First-principles data

WC-type molybdenum mononitride in P6̄m2, no. 187, dilute O_N defect | r²SCAN | heat of solution at saturation 1.63 eV | change of volume 3.0 Å³ per solute atom